We ran HSE06 on a neutral Te monovacancy (V_Te) (next to 6 Pb) in Cd1 Pb5 Te6 (P1̄) (24-atom cell) and found that its calculated largest energy gap near the Fermi level is 0.671 eV and its calculated E_gap (HOMO-LUMO) is 0.237 eV.